Task: estimate the N12 result for the (0001) surface of Y2Pt6P [R-3m] (22.7 Å film).
Answer: WF 4.45 eV